DFT results

| Compound | Space group | System | Functional | Result |
|---|---|---|---|---|
| monoclinic Ge$_{11}$C | C2 | Ga dopant on a Ge site (Ga$_{Ge}$) (site 6 of 6), 1 in every 22 substituted | GFN1-xTB (tight binding) | calculated largest eigenvalue gap in the neighborhood of the Fermi level 0.216 eV; calculated energy of the lowest unoccupied state relative to the highest occupied state 0.000 eV |
| orthorhombic Zr$_2$IBr$_5$ | Amm2 | neutral I on the Br site (I$_{Br}$) (site 2 of 3), calculated in a cell of 32 atoms | r²SCANh | calculated largest eigenvalue gap in the neighborhood of the Fermi level 1.110 eV |
| orthorhombic selenium dioxide | Pmc2$_1$ | - | HSE06+D3(BJ) | calculated largest eigenvalue gap in the neighborhood of the Fermi level 4.780 eV; calculated energy of the lowest unoccupied state relative to the highest occupied state 4.780 eV |
| orthorhombic HfP$_2$S$_6$ | Fdd2 | - | r2SCAN meta-GGA | calculated largest eigenvalue gap in the neighborhood of the Fermi level 2.692 eV; calculated energy of the lowest unoccupied state relative to the highest occupied state 2.692 eV |